Relaxed structures from a DFT study of a neutral S atom on Ge's site in clean Ge(001)-2×1

They can include metastable forms and reference structures, such as a clean host or a free molecule. Learned potentials proposed many of the starting structures, and made any amorphous part.

A slab (Ge111H16S), relaxed in r2SCAN+rVV10 with the first 32 atoms held:
128
Lattice="11.3144 0 0 0 11.3144 0 0 0 32.5" pbc="T T F"
H 3.415 0.586 6
H 9.072 0.586 6
H 5.071 2.242 6
H 10.728 2.242 6
H 0.586 3.415 6
H 6.244 3.415 6
H 2.242 5.071 6
H 7.899 5.071 6
H 3.415 6.244 6
H 9.072 6.244 6
H 5.071 7.899 6
H 10.728 7.899 6
H 0.586 9.072 6
H 6.244 9.072 6
H 2.242 10.728 6
H 7.899 10.728 6
Ge 4.243 1.414 7
Ge 9.9 1.414 7
Ge 1.414 4.243 7
Ge 7.072 4.243 7
Ge 4.243 7.072 7
Ge 9.9 7.072 7
Ge 1.414 9.9 7
Ge 7.072 9.9 7
Ge 0 0 8.414
Ge 5.657 0 8.414
Ge 2.829 2.829 8.414
Ge 8.486 2.829 8.414
Ge 0 5.657 8.414
Ge 5.657 5.657 8.414
Ge 2.829 8.486 8.414
Ge 8.486 8.486 8.414
Ge 1.415 1.414 9.818
Ge 7.072 1.415 9.825
Ge 4.243 4.244 9.824
Ge 9.9 4.242 9.818
Ge 1.414 7.072 9.824
Ge 7.071 7.072 9.818
Ge 4.243 9.9 9.818
Ge 9.901 9.9 9.825
Ge 2.83 0 11.226
Ge 8.487 0.001 11.238
Ge 0 2.828 11.225
Ge 5.658 2.83 11.238
Ge 2.829 5.658 11.238
Ge 8.485 5.657 11.225
Ge 0.001 8.487 11.239
Ge 5.657 8.485 11.226
Ge 4.24 1.411 12.643
Ge 9.907 1.419 12.646
Ge 1.409 4.238 12.642
Ge 7.076 4.25 12.646
Ge 4.248 7.077 12.646
Ge 9.894 7.066 12.642
Ge 1.42 9.907 12.645
Ge 7.067 9.895 12.643
Ge 0.007 0.005 14.061
Ge 2.819 2.82 14.054
Ge 8.497 2.84 14.057
Ge 5.661 5.663 14.061
Ge 11.308 5.651 14.054
Ge 2.839 8.497 14.058
Ge 8.477 8.477 14.055
Ge 5.655 11.311 14.055
Ge 7.08 1.414 15.447
Ge 4.239 4.237 15.45
Ge 1.414 7.074 15.443
Ge 9.901 9.891 15.448
Ge 1.415 1.415 15.493
Ge 9.902 4.248 15.493
Ge 7.069 7.074 15.493
Ge 4.247 9.909 15.491
Ge 5.659 2.821 16.849
Ge 2.824 5.659 16.847
Ge 2.829 0.001 16.919
Ge 8.497 -0.001 16.85
Ge 0.002 2.832 16.915
Ge 8.487 5.665 16.915
Ge 0.001 8.479 16.857
Ge 5.659 8.497 16.916
Ge 4.268 1.438 18.305
Ge 9.893 1.382 18.298
Ge 7.047 4.222 18.286
Ge 1.43 4.278 18.298
Ge 4.208 7.064 18.284
Ge 9.92 7.095 18.31
Ge 1.388 9.879 18.298
Ge 7.105 9.93 18.301
Ge 5.68 0.015 19.725
Ge 8.444 2.781 19.689
Ge 2.862 2.873 19.704
Ge 5.626 5.647 19.679
Ge 0.013 5.677 19.731
Ge 2.766 8.435 19.715
Ge 8.546 8.551 19.728
Ge 11.31 11.29 19.73
Ge 1.453 1.426 21.049
Ge 9.931 4.141 21.034
Ge 7.091 7.068 21.005
Ge 4.235 9.858 21.031
Ge 7.107 1.388 21.22
Ge 4.215 4.318 21.188
Ge 1.377 7.075 21.239
Ge 9.929 9.927 21.258
Ge 8.643 5.737 22.329
Ge 2.895 0.017 22.424
Ge 5.692 8.464 22.43
Ge 0.067 2.823 22.494
Ge 5.597 2.819 22.557
Ge 8.535 0.041 22.726
Ge 2.753 5.628 22.692
Ge 11.308 8.494 22.728
S 7.15 4.468 23.717
Ge 4.067 7.273 23.988
Ge 7.094 9.782 24.001
Ge 1.551 9.972 24.023
Ge 4.099 1.524 24.081
Ge 9.808 1.685 24.104
Ge 1.281 4.217 24.083
Ge 9.873 6.946 24.076
Ge 6.3 6.559 24.653
Ge 0.677 0.836 24.792
Ge 4.964 10.671 24.816
Ge 8.832 3.55 25.544
Ge 10.825 5.194 25.526
Ge 8.104 8.02 25.526
Ge 2.359 2.512 25.601
Ge 3.245 9.001 25.649

A slab (Ge111H16S), relaxed in r2SCAN+rVV10 with the first 32 atoms held:
128
Lattice="11.3144 0 0 0 11.3144 0 0 0 32.5" pbc="T T F"
H 3.415 0.586 6
H 9.072 0.586 6
H 5.071 2.242 6
H 10.728 2.242 6
H 0.586 3.415 6
H 6.244 3.415 6
H 2.242 5.071 6
H 7.899 5.071 6
H 3.415 6.244 6
H 9.072 6.244 6
H 5.071 7.899 6
H 10.728 7.899 6
H 0.586 9.072 6
H 6.244 9.072 6
H 2.242 10.728 6
H 7.899 10.728 6
Ge 4.243 1.414 7
Ge 9.9 1.414 7
Ge 1.414 4.243 7
Ge 7.072 4.243 7
Ge 4.243 7.072 7
Ge 9.9 7.072 7
Ge 1.414 9.9 7
Ge 7.072 9.9 7
Ge 0 0 8.414
Ge 5.657 0 8.414
Ge 2.829 2.829 8.414
Ge 8.486 2.829 8.414
Ge 0 5.657 8.414
Ge 5.657 5.657 8.414
Ge 2.829 8.486 8.414
Ge 8.486 8.486 8.414
Ge 1.414 1.414 9.817
Ge 7.071 1.415 9.825
Ge 4.243 4.242 9.825
Ge 9.9 4.243 9.817
Ge 1.414 7.072 9.825
Ge 7.072 7.072 9.818
Ge 4.243 9.9 9.818
Ge 9.9 9.9 9.825
Ge 2.827 -0.001 11.225
Ge 8.485 0 11.238
Ge 0 2.829 11.224
Ge 5.657 2.829 11.242
Ge 2.829 5.657 11.238
Ge 8.487 5.658 11.225
Ge 0 8.486 11.24
Ge 5.657 8.486 11.225
Ge 4.235 1.406 12.645
Ge 9.905 1.42 12.642
Ge 1.409 4.237 12.642
Ge 7.079 4.252 12.645
Ge 4.248 7.077 12.643
Ge 9.895 7.066 12.647
Ge 1.419 9.906 12.647
Ge 7.066 9.895 12.643
Ge 0.002 0.008 14.057
Ge 2.817 2.818 14.056
Ge 8.497 2.839 14.056
Ge 11.311 5.649 14.057
Ge 5.666 5.668 14.058
Ge 2.838 8.492 14.058
Ge 8.476 8.48 14.058
Ge 5.648 11.303 14.057
Ge 7.072 1.415 15.439
Ge 4.242 4.242 15.44
Ge 1.416 7.072 15.449
Ge 9.897 9.9 15.45
Ge 1.408 1.412 15.495
Ge 9.906 4.245 15.495
Ge 7.07 7.078 15.498
Ge 4.244 9.893 15.498
Ge 8.478 0.004 16.848
Ge 5.657 2.829 16.84
Ge 2.836 5.654 16.848
Ge 0 8.486 16.85
Ge 0 2.829 16.926
Ge 8.495 5.668 16.912
Ge 5.657 8.486 16.937
Ge 2.819 11.304 16.911
Ge 4.264 1.432 18.274
Ge 9.867 1.383 18.3
Ge 7.051 4.224 18.274
Ge 1.447 4.274 18.3
Ge 4.21 7.039 18.314
Ge 9.927 7.103 18.304
Ge 1.387 9.869 18.303
Ge 7.104 9.932 18.314
Ge 5.651 0.027 19.712
Ge 2.859 2.828 19.704
Ge 8.456 2.83 19.704
Ge 5.662 5.629 19.712
Ge 0.044 5.696 19.709
Ge 2.781 8.437 19.727
Ge 8.534 8.535 19.727
Ge 11.27 11.275 19.708
Ge 1.394 1.409 21.024
Ge 9.919 4.249 21.026
Ge 7.081 7.098 21.04
Ge 4.233 9.875 21.042
Ge 7.096 1.391 21.183
Ge 4.22 4.265 21.185
Ge 1.41 7.055 21.248
Ge 9.905 9.917 21.248
Ge 0 2.829 22.408
Ge 8.535 5.699 22.382
Ge 5.657 8.486 22.435
Ge 2.777 11.275 22.381
S 5.657 2.828 22.604
Ge 8.486 0.015 22.743
Ge 2.829 5.642 22.742
Ge 0 8.486 22.727
Ge 3.958 1.41 23.997
Ge 9.943 1.559 24.019
Ge 1.373 4.098 24.02
Ge 7.355 4.249 23.998
Ge 9.723 7.108 24.032
Ge 4.24 7.215 24.041
Ge 7.076 9.756 24.041
Ge 1.591 9.865 24.031
Ge 0.753 0.694 24.826
Ge 10.562 4.962 24.824
Ge 6.385 6.361 24.759
Ge 4.93 10.611 24.754
Ge 2.346 2.447 25.668
Ge 8.969 3.21 25.666
Ge 8.016 8.05 25.654
Ge 3.299 8.923 25.651

A slab (Ge111H16S), relaxed in r2SCAN+rVV10 with the first 32 atoms held:
128
Lattice="11.3144 0 0 0 11.3144 0 0 0 32.5" pbc="T T F"
H 3.415 0.586 6
H 9.072 0.586 6
H 5.071 2.242 6
H 10.728 2.242 6
H 0.586 3.415 6
H 6.244 3.415 6
H 2.242 5.071 6
H 7.899 5.071 6
H 3.415 6.244 6
H 9.072 6.244 6
H 5.071 7.899 6
H 10.728 7.899 6
H 0.586 9.072 6
H 6.244 9.072 6
H 2.242 10.728 6
H 7.899 10.728 6
Ge 4.243 1.414 7
Ge 9.9 1.414 7
Ge 1.414 4.243 7
Ge 7.072 4.243 7
Ge 4.243 7.072 7
Ge 9.9 7.072 7
Ge 1.414 9.9 7
Ge 7.072 9.9 7
Ge 0 0 8.414
Ge 5.657 0 8.414
Ge 2.829 2.829 8.414
Ge 8.486 2.829 8.414
Ge 0 5.657 8.414
Ge 5.657 5.657 8.414
Ge 2.829 8.486 8.414
Ge 8.486 8.486 8.414
Ge 1.414 1.414 9.818
Ge 7.071 1.415 9.825
Ge 4.243 4.242 9.825
Ge 9.9 4.243 9.818
Ge 1.414 7.072 9.825
Ge 7.072 7.072 9.817
Ge 4.243 9.9 9.817
Ge 9.9 9.9 9.825
Ge 8.485 0.001 11.238
Ge 0 2.829 11.225
Ge 5.657 2.829 11.242
Ge 2.829 5.657 11.238
Ge 8.487 5.659 11.225
Ge 0 8.486 11.24
Ge 5.657 8.486 11.224
Ge 2.827 11.313 11.225
Ge 4.234 1.407 12.645
Ge 9.905 1.42 12.643
Ge 1.409 4.238 12.643
Ge 7.08 4.25 12.645
Ge 4.249 7.077 12.642
Ge 9.894 7.067 12.647
Ge 1.419 9.905 12.647
Ge 7.065 9.895 12.642
Ge 0.006 0.009 14.058
Ge 2.817 2.82 14.057
Ge 8.497 2.837 14.057
Ge 11.308 5.648 14.058
Ge 5.667 5.669 14.056
Ge 2.836 8.489 14.057
Ge 8.478 8.483 14.057
Ge 5.646 11.303 14.056
Ge 7.07 1.414 15.439
Ge 4.243 4.244 15.439
Ge 1.414 7.069 15.449
Ge 9.9 9.903 15.449
Ge 1.407 1.416 15.498
Ge 9.907 4.242 15.498
Ge 7.073 7.078 15.495
Ge 4.241 9.894 15.495
Ge 8.482 0.008 16.848
Ge 5.657 2.829 16.84
Ge 2.832 5.65 16.848
Ge 0 8.486 16.85
Ge 0 2.829 16.937
Ge 8.496 5.667 16.912
Ge 5.657 8.486 16.926
Ge 2.818 11.305 16.911
Ge 4.261 1.435 18.274
Ge 9.867 1.382 18.313
Ge 7.053 4.222 18.274
Ge 1.446 4.276 18.314
Ge 4.212 7.038 18.3
Ge 9.931 7.099 18.304
Ge 1.383 9.873 18.303
Ge 7.102 9.933 18.3
Ge 5.656 0.03 19.703
Ge 2.856 2.824 19.712
Ge 8.458 2.834 19.713
Ge 5.658 5.627 19.704
Ge 0.049 5.705 19.727
Ge 2.79 8.441 19.708
Ge 8.524 8.531 19.709
Ge 11.265 11.267 19.727
Ge 1.388 1.405 21.04
Ge 9.925 4.253 21.042
Ge 7.077 7.092 21.025
Ge 4.237 9.88 21.024
Ge 7.094 1.39 21.184
Ge 4.221 4.266 21.185
Ge 1.431 7.076 21.248
Ge 9.883 9.896 21.248
Ge 0 2.83 22.436
Ge 8.526 5.709 22.382
Ge 5.657 8.486 22.408
Ge 2.788 11.264 22.38
S 5.657 2.827 22.604
Ge 8.471 0.001 22.742
Ge 2.844 5.658 22.743
Ge 0 8.486 22.727
Ge 4.237 1.13 23.995
Ge 10.044 1.411 24.041
Ge 1.271 4.248 24.041
Ge 7.076 4.529 23.998
Ge 9.936 6.895 24.032
Ge 4.388 7.114 24.021
Ge 6.927 9.858 24.019
Ge 1.379 10.078 24.031
Ge 2.126 2.102 24.756
Ge 9.189 3.557 24.756
Ge 7.792 7.734 24.827
Ge 3.524 9.24 24.823
Ge 0.438 0.471 25.652
Ge 10.878 5.188 25.652
Ge 6.039 6.142 25.669
Ge 5.276 10.833 25.665

A slab (Ge111H16S), relaxed in r2SCAN+rVV10 with the first 32 atoms held:
128
Lattice="11.3144 0 0 0 11.3144 0 0 0 32.5" pbc="T T F"
H 3.415 0.586 6
H 9.072 0.586 6
H 5.071 2.242 6
H 10.728 2.242 6
H 0.586 3.415 6
H 6.244 3.415 6
H 2.242 5.071 6
H 7.899 5.071 6
H 3.415 6.244 6
H 9.072 6.244 6
H 5.071 7.899 6
H 10.728 7.899 6
H 0.586 9.072 6
H 6.244 9.072 6
H 2.242 10.728 6
H 7.899 10.728 6
Ge 4.243 1.414 7
Ge 9.9 1.414 7
Ge 1.414 4.243 7
Ge 7.072 4.243 7
Ge 4.243 7.072 7
Ge 9.9 7.072 7
Ge 1.414 9.9 7
Ge 7.072 9.9 7
Ge 0 0 8.414
Ge 5.657 0 8.414
Ge 2.829 2.829 8.414
Ge 8.486 2.829 8.414
Ge 0 5.657 8.414
Ge 5.657 5.657 8.414
Ge 2.829 8.486 8.414
Ge 8.486 8.486 8.414
Ge 1.414 1.414 9.817
Ge 7.071 1.415 9.825
Ge 4.243 4.242 9.824
Ge 9.899 4.244 9.819
Ge 1.414 7.072 9.825
Ge 7.072 7.071 9.818
Ge 4.243 9.9 9.818
Ge 9.901 9.9 9.825
Ge 8.487 0.002 11.237
Ge 0 2.829 11.223
Ge 5.654 2.827 11.24
Ge 2.831 5.657 11.237
Ge 8.485 5.658 11.23
Ge 0 8.486 11.239
Ge 5.659 8.486 11.224
Ge 2.827 11.313 11.225
Ge 4.234 1.405 12.647
Ge 9.906 1.421 12.643
Ge 1.41 4.238 12.64
Ge 7.072 4.248 12.645
Ge 4.251 7.076 12.642
Ge 9.897 7.069 12.648
Ge 1.42 9.905 12.647
Ge 7.068 9.896 12.642
Ge 0.003 0.007 14.058
Ge 2.814 2.819 14.056
Ge 8.493 2.839 14.053
Ge 0.001 5.651 14.055
Ge 5.663 5.666 14.062
Ge 2.842 8.492 14.055
Ge 8.478 8.483 14.059
Ge 5.651 11.304 14.056
Ge 7.073 1.413 15.442
Ge 4.233 4.242 15.445
Ge 1.423 7.073 15.448
Ge 1.403 1.416 15.496
Ge 9.899 4.252 15.485
Ge 7.077 7.074 15.496
Ge 4.252 9.89 15.494
Ge 9.898 9.903 15.455
Ge 5.666 2.84 16.837
Ge 0.007 8.486 16.847
Ge 8.474 0 16.86
Ge 11.289 2.831 16.915
Ge 2.824 5.651 16.861
Ge 8.511 5.68 16.919
Ge 5.664 8.475 16.932
Ge 2.83 11.309 16.899
Ge 4.275 1.438 18.261
Ge 9.85 1.397 18.313
Ge 7.063 4.238 18.273
Ge 1.396 4.281 18.294
Ge 4.23 7.025 18.316
Ge 9.949 7.111 18.323
Ge 1.4 9.874 18.285
Ge 7.118 9.901 18.319
Ge 2.827 2.835 19.643
Ge 5.663 0.011 19.684
Ge 8.437 2.847 19.733
Ge 5.695 5.636 19.734
Ge 2.783 8.425 19.699
Ge 11.274 11.277 19.683
Ge 0.016 5.69 19.764
Ge 8.561 8.528 19.765
Ge 1.372 1.433 20.983
Ge 4.236 9.865 20.996
Ge 4.188 4.245 21.113
Ge 9.844 4.284 21.11
Ge 7.131 7.083 21.105
Ge 7.069 1.375 21.18
Ge 1.446 7.058 21.253
Ge 9.938 9.954 21.265
Ge 2.783 11.295 22.31
S 5.525 2.757 22.449
Ge 0.037 2.883 22.398
Ge 5.698 8.548 22.422
Ge 8.511 5.708 22.615
Ge 2.937 5.684 22.715
Ge 0.06 8.514 22.729
Ge 8.562 0.112 22.763
Ge 4.057 1.401 23.839
Ge 1.45 4.166 23.937
Ge 4.467 7.165 24.028
Ge 1.709 9.824 24.03
Ge 7.217 9.786 24.012
Ge 10.065 1.627 24.09
Ge 9.83 7.161 24.094
Ge 7.476 4.032 24.335
Ge 0.91 0.692 24.741
Ge 5.078 10.646 24.707
Ge 6.632 6.274 24.859
Ge 10.764 5.066 25.015
Ge 2.522 2.509 25.517
Ge 3.468 8.917 25.608
Ge 8.13 8.15 25.671
Ge 9.327 3.293 25.9

A slab (Ge111H16S), relaxed in r2SCAN+rVV10 with the first 32 atoms held:
128
Lattice="11.3144 0 0 0 11.3144 0 0 0 32.5" pbc="T T F"
H 3.415 0.586 6
H 9.072 0.586 6
H 5.071 2.242 6
H 10.728 2.242 6
H 0.586 3.415 6
H 6.244 3.415 6
H 2.242 5.071 6
H 7.899 5.071 6
H 3.415 6.244 6
H 9.072 6.244 6
H 5.071 7.899 6
H 10.728 7.899 6
H 0.586 9.072 6
H 6.244 9.072 6
H 2.242 10.728 6
H 7.899 10.728 6
Ge 4.243 1.414 7
Ge 9.9 1.414 7
Ge 1.414 4.243 7
Ge 7.072 4.243 7
Ge 4.243 7.072 7
Ge 9.9 7.072 7
Ge 1.414 9.9 7
Ge 7.072 9.9 7
Ge 0 0 8.414
Ge 5.657 0 8.414
Ge 2.829 2.829 8.414
Ge 8.486 2.829 8.414
Ge 0 5.657 8.414
Ge 5.657 5.657 8.414
Ge 2.829 8.486 8.414
Ge 8.486 8.486 8.414
Ge 1.414 1.414 9.818
Ge 7.072 1.414 9.824
Ge 4.243 4.243 9.824
Ge 9.899 4.243 9.819
Ge 1.414 7.072 9.824
Ge 7.072 7.071 9.819
Ge 4.243 9.9 9.818
Ge 9.9 9.9 9.824
Ge 2.828 0 11.227
Ge 8.486 0 11.237
Ge 0 2.829 11.226
Ge 5.657 2.828 11.237
Ge 2.829 5.657 11.237
Ge 8.486 5.657 11.229
Ge 0 8.486 11.237
Ge 5.657 8.485 11.226
Ge 4.239 1.409 12.645
Ge 9.905 1.419 12.644
Ge 1.41 4.238 12.643
Ge 7.073 4.247 12.646
Ge 4.246 7.077 12.644
Ge 9.898 7.067 12.646
Ge 1.418 9.905 12.645
Ge 7.067 9.895 12.644
Ge 0.007 0.008 14.058
Ge 2.822 2.823 14.056
Ge 8.49 2.833 14.056
Ge 5.658 5.663 14.059
Ge 11.312 5.651 14.059
Ge 2.835 8.492 14.057
Ge 8.481 8.48 14.057
Ge 5.65 11.306 14.057
Ge 1.416 1.415 15.491
Ge 7.07 1.412 15.451
Ge 4.236 4.244 15.455
Ge 9.901 4.242 15.485
Ge 1.42 7.071 15.455
Ge 7.07 7.072 15.486
Ge 4.24 9.9 15.491
Ge 9.9 9.902 15.451
Ge 2.828 0 16.915
Ge 8.485 0 16.857
Ge -0.001 2.831 16.909
Ge 5.651 2.824 16.853
Ge 2.828 5.658 16.871
Ge 8.485 5.657 16.903
Ge 0.005 8.49 16.853
Ge 5.657 8.484 16.909
Ge 4.264 1.433 18.304
Ge 9.887 1.393 18.295
Ge 7.05 4.222 18.285
Ge 1.422 4.262 18.31
Ge 4.234 7.054 18.31
Ge 9.921 7.093 18.285
Ge 1.393 9.882 18.303
Ge 7.085 9.921 18.296
Ge 5.688 0.026 19.72
Ge 8.432 2.78 19.696
Ge 2.852 2.856 19.713
Ge 5.633 5.604 19.724
Ge 0.024 5.712 19.724
Ge 2.804 8.461 19.714
Ge 8.54 8.534 19.697
Ge 11.283 11.288 19.72
Ge 1.408 1.417 21.046
Ge 9.92 4.188 21.014
Ge 7.05 7.127 21.015
Ge 4.25 9.898 21.048
Ge 7.078 1.405 21.222
Ge 4.224 4.239 21.221
Ge 1.432 7.077 21.222
Ge 9.895 9.909 21.223
S 8.487 5.659 22.27
Ge 2.83 0.003 22.429
Ge 0.01 2.82 22.475
Ge 5.651 8.498 22.477
Ge 5.663 2.831 22.643
Ge 11.312 8.486 22.647
Ge 8.486 0 22.687
Ge 2.831 5.66 22.679
Ge 4.283 1.277 24.027
Ge 10.043 1.378 24.031
Ge 1.288 4.279 24.028
Ge 7.106 4.383 23.965
Ge 9.868 6.94 23.975
Ge 4.376 7.037 24.029
Ge 6.935 9.933 24.033
Ge 1.38 10.043 24.026
Ge 2.137 2.133 24.763
Ge 9.214 3.53 24.788
Ge 7.772 7.791 24.82
Ge 3.526 9.184 24.761
Ge 0.455 0.459 25.617
Ge 10.846 5.264 25.567
Ge 6.128 6.047 25.571
Ge 5.207 10.857 25.615

A slab (Ge111H16S), relaxed in r2SCAN+rVV10 with the first 32 atoms held:
128
Lattice="11.3144 0 0 0 11.3144 0 0 0 32.5" pbc="T T F"
H 3.415 0.586 6
H 9.072 0.586 6
H 5.071 2.242 6
H 10.728 2.242 6
H 0.586 3.415 6
H 6.244 3.415 6
H 2.242 5.071 6
H 7.899 5.071 6
H 3.415 6.244 6
H 9.072 6.244 6
H 5.071 7.899 6
H 10.728 7.899 6
H 0.586 9.072 6
H 6.244 9.072 6
H 2.242 10.728 6
H 7.899 10.728 6
Ge 4.243 1.414 7
Ge 9.9 1.414 7
Ge 1.414 4.243 7
Ge 7.072 4.243 7
Ge 4.243 7.072 7
Ge 9.9 7.072 7
Ge 1.414 9.9 7
Ge 7.072 9.9 7
Ge 0 0 8.414
Ge 5.657 0 8.414
Ge 2.829 2.829 8.414
Ge 8.486 2.829 8.414
Ge 0 5.657 8.414
Ge 5.657 5.657 8.414
Ge 2.829 8.486 8.414
Ge 8.486 8.486 8.414
Ge 1.414 1.414 9.818
Ge 7.072 1.414 9.824
Ge 4.243 4.243 9.824
Ge 9.899 4.244 9.818
Ge 1.414 7.072 9.824
Ge 7.072 7.071 9.818
Ge 4.243 9.9 9.818
Ge 9.9 9.9 9.824
Ge 2.829 0 11.227
Ge 8.486 0 11.238
Ge -0.001 2.829 11.224
Ge 5.657 2.828 11.238
Ge 2.829 5.657 11.237
Ge 8.486 5.657 11.23
Ge 0 8.486 11.238
Ge 5.658 8.485 11.224
Ge 4.238 1.409 12.645
Ge 9.905 1.42 12.642
Ge 1.409 4.237 12.642
Ge 7.074 4.246 12.647
Ge 4.248 7.077 12.642
Ge 9.897 7.068 12.647
Ge 1.42 9.905 12.645
Ge 7.066 9.894 12.642
Ge 0.009 0.012 14.056
Ge 2.82 2.823 14.056
Ge 8.491 2.831 14.057
Ge 11.31 5.649 14.058
Ge 5.661 5.665 14.057
Ge 2.837 8.491 14.056
Ge 8.48 8.483 14.057
Ge 5.648 11.302 14.056
Ge 7.069 1.406 15.447
Ge 4.237 4.245 15.45
Ge 9.902 9.908 15.447
Ge 1.417 1.416 15.494
Ge 9.9 4.241 15.488
Ge 1.42 7.069 15.45
Ge 7.071 7.074 15.488
Ge 4.24 9.899 15.494
Ge 5.648 2.82 16.842
Ge 0.009 8.495 16.842
Ge 2.829 0 16.918
Ge 8.486 0 16.86
Ge 11.313 2.83 16.913
Ge 2.829 5.657 16.868
Ge 8.486 5.657 16.906
Ge 5.659 8.484 16.913
Ge 4.266 1.435 18.302
Ge 9.884 1.394 18.303
Ge 7.044 4.212 18.275
Ge 1.428 4.26 18.31
Ge 4.229 7.054 18.311
Ge 9.927 7.102 18.275
Ge 1.391 9.88 18.302
Ge 7.088 9.921 18.303
Ge 5.701 0.041 19.719
Ge 2.851 2.849 19.716
Ge 8.422 2.785 19.703
Ge 5.612 5.575 19.712
Ge 0.045 5.739 19.712
Ge 2.806 8.466 19.716
Ge 8.549 8.529 19.703
Ge 11.27 11.273 19.719
Ge 1.384 1.417 21.033
Ge 9.922 4.226 20.978
Ge 7.05 7.089 20.979
Ge 4.273 9.897 21.034
Ge 7.083 1.407 21.244
Ge 4.219 4.223 21.238
Ge 1.438 7.092 21.237
Ge 9.889 9.908 21.244
S 8.486 5.657 22.261
Ge 2.828 0 22.42
Ge 11.289 2.826 22.468
Ge 5.684 8.49 22.468
Ge 8.486 0 22.72
Ge 5.672 2.837 22.671
Ge 2.829 5.658 22.689
Ge 11.3 8.477 22.669
Ge 4.28 1.268 24.025
Ge 10.023 1.428 24.035
Ge 1.262 4.28 24.024
Ge 7.108 4.4 24.005
Ge 9.862 6.916 24.004
Ge 4.396 7.036 24.023
Ge 6.949 9.887 24.035
Ge 1.376 10.046 24.024
Ge 2.128 2.133 24.778
Ge 3.529 9.182 24.777
Ge 9.115 3.471 25.047
Ge 7.858 7.845 25.049
Ge 0.437 0.463 25.591
Ge 10.847 5.256 25.574
Ge 6.125 6.06 25.574
Ge 5.22 10.852 25.591

A slab (Ge111H16S), relaxed in r2SCAN+rVV10 with the first 32 atoms held:
128
Lattice="11.3144 0 0 0 11.3144 0 0 0 32.5" pbc="T T F"
H 3.415 0.586 6
H 9.072 0.586 6
H 5.071 2.242 6
H 10.728 2.242 6
H 0.586 3.415 6
H 6.244 3.415 6
H 2.242 5.071 6
H 7.899 5.071 6
H 3.415 6.244 6
H 9.072 6.244 6
H 5.071 7.899 6
H 10.728 7.899 6
H 0.586 9.072 6
H 6.244 9.072 6
H 2.242 10.728 6
H 7.899 10.728 6
Ge 4.243 1.414 7
Ge 9.9 1.414 7
Ge 1.414 4.243 7
Ge 7.072 4.243 7
Ge 4.243 7.072 7
Ge 9.9 7.072 7
Ge 1.414 9.9 7
Ge 7.072 9.9 7
Ge 0 0 8.414
Ge 5.657 0 8.414
Ge 2.829 2.829 8.414
Ge 8.486 2.829 8.414
Ge 0 5.657 8.414
Ge 5.657 5.657 8.414
Ge 2.829 8.486 8.414
Ge 8.486 8.486 8.414
Ge 1.414 1.415 9.818
Ge 7.071 1.414 9.824
Ge 4.243 4.243 9.824
Ge 9.9 4.244 9.818
Ge 1.414 7.071 9.824
Ge 7.073 7.071 9.818
Ge 4.243 9.9 9.818
Ge 9.9 9.9 9.824
Ge 2.828 0.001 11.226
Ge 8.485 -0.001 11.238
Ge -0.001 2.83 11.225
Ge 5.656 2.828 11.238
Ge 2.829 5.657 11.238
Ge 8.486 5.657 11.229
Ge 0 8.486 11.237
Ge 5.658 8.485 11.224
Ge 4.237 1.409 12.645
Ge 9.905 1.419 12.642
Ge 1.408 4.239 12.645
Ge 7.076 4.246 12.645
Ge 4.249 7.077 12.642
Ge 9.897 7.068 12.647
Ge 1.418 9.906 12.644
Ge 7.066 9.894 12.644
Ge 0.004 0.007 14.056
Ge 2.815 2.817 14.057
Ge 8.494 2.834 14.056
Ge 5.661 5.662 14.056
Ge 11.312 5.655 14.061
Ge 2.841 8.497 14.053
Ge 8.477 8.478 14.058
Ge 5.65 11.306 14.057
Ge 7.072 1.412 15.447
Ge 4.236 4.241 15.445
Ge 1.424 7.082 15.449
Ge 1.411 1.407 15.495
Ge 9.903 4.242 15.487
Ge 7.069 7.068 15.49
Ge 4.243 9.901 15.495
Ge 9.895 9.904 15.45
Ge 5.646 2.82 16.844
Ge 0.01 8.501 16.848
Ge 11.311 2.828 16.912
Ge 8.484 5.65 16.908
Ge 2.832 5.662 16.855
Ge 5.657 8.482 16.914
Ge 2.827 11.311 16.922
Ge 8.478 11.313 16.862
Ge 4.266 1.432 18.303
Ge 9.875 1.396 18.303
Ge 7.037 4.212 18.282
Ge 1.442 4.258 18.292
Ge 4.227 7.05 18.308
Ge 9.932 7.094 18.27
Ge 1.395 9.881 18.317
Ge 7.082 9.917 18.308
Ge 5.665 0.015 19.729
Ge 8.387 2.756 19.713
Ge 2.887 2.889 19.712
Ge 5.622 5.596 19.716
Ge 0.049 5.711 19.693
Ge 2.788 8.433 19.726
Ge 8.567 8.535 19.693
Ge 11.289 11.312 19.725
Ge 9.889 4.227 20.948
Ge 1.411 1.485 21.025
Ge 7.05 7.126 20.975
Ge 4.23 9.867 21.052
Ge 1.427 7.036 21.244
Ge 9.918 9.918 21.225
Ge 7.038 1.373 21.261
Ge 4.255 4.24 21.26
S 8.448 5.652 22.226
Ge 2.795 0.015 22.417
Ge 11.258 2.862 22.471
Ge 5.619 8.446 22.504
Ge 11.293 8.448 22.644
Ge 5.674 2.828 22.712
Ge 2.864 5.668 22.729
Ge 8.455 11.252 22.699
Ge 9.677 7.018 23.923
Ge 4.119 1.381 24.019
Ge 9.851 1.503 24.011
Ge 1.552 9.826 24.005
Ge 1.514 4.064 24.073
Ge 7.095 4.369 24.09
Ge 4.366 7.091 24.089
Ge 7.151 9.649 24.079
Ge 10.61 4.826 24.67
Ge 0.687 0.65 24.796
Ge 4.986 10.529 24.772
Ge 8.866 3.273 25.487
Ge 6.122 6.066 25.542
Ge 3.299 8.866 25.529
Ge 2.407 2.309 25.634
Ge 8.051 7.853 25.593
